Computed values

DFT (PBEsol) run on PtAl2 (I4/mcm) finished: N(E) within ~0.2 eV of E_F = 0.382 states/eV per atom
DFT (PBE) run on Ta3Cu (Pm-3m), (1 1 1)-oriented surface, 9.3 Å slab finished: N(E) within ~0.2 eV of E_F = 1.224 states/eV per atom
DFT (PBE) run on Ta2V (Fmmm), (0 0 1)-oriented surface, 19.9 Å slab finished: N(E) within ~0.2 eV of E_F = 1.369 states/eV per atom
r2SCAN+D3(BJ) run on Hg (Im-3m) finished: N(E) within ~0.2 eV of E_F = 0.191 states/eV per atom, ⟨v_F⟩ = 10.02 10⁵ m/s
DFT (PBE) run on Zr3Ti2VC6 (C2/m), (0 1 0)-oriented surface, 14.3 Å slab finished: N(E) within ~0.2 eV of E_F = 0.313 states/eV per atom
PW91 run on Si2CGe (R3m), (11-20) surface, 7.1 Å film finished: N(E) within ~0.2 eV of E_F = 0.205 states/eV per atom
r2SCAN meta-GGA run on Cu5Zn2 (R-3m), (11-20)-oriented surface, 5.3 Å slab finished: N(E) within ~0.2 eV of E_F = 0.297 states/eV per atom
DFT-LDA run on hexagonal Pd2Ge, (10-10)-oriented surface, 17.3 Å slab finished: N(E) within ~0.2 eV of E_F = 0.261 states/eV per atom
DFT (PBEsol) run on TiNbCu4 (Amm2), (1 1 0)-oriented surface, 3.8 Å slab finished: N(E) within ~0.2 eV of E_F = 0.909 states/eV per atom
optB88-vdW run on HfTa2C3 (Immm), (0 1 0)-oriented surface, 6.7 Å slab finished: N(E) within ~0.2 eV of E_F = 0.217 states/eV per atom
DFT (PBE) run on B1 TiC, (1 1 0)-oriented surface, 4.6 Å slab finished: N(E) within ~0.2 eV of E_F = 0.502 states/eV per atom
r2SCAN meta-GGA run on Ta3B2 (P4/mbm), (1 0 0)-oriented surface, 12.4 Å slab finished: N(E) within ~0.2 eV of E_F = 0.434 states/eV per atom
DFT (PBEsol) run on Cr (Im-3m), (111) surface, 4.9 Å film finished: N(E) within ~0.2 eV of E_F = 1.311 states/eV per atom
revPBE run on ZrVP (Pnma), (1 0 0)-oriented surface, 9.8 Å slab finished: N(E) within ~0.2 eV of E_F = 0.688 states/eV per atom
r2SCAN meta-GGA run on MnCo (P-6m2), (11-20)-oriented surface, 8.5 Å slab (remark: doubtful) finished: N(E) within ~0.2 eV of E_F = 1.807 states/eV per atom
DFT (PBE) run on ordered NiGe0.5Si0.5 (P21/m), (0 1 0)-oriented surface, 5.1 Å slab finished: N(E) within ~0.2 eV of E_F = 0.543 states/eV per atom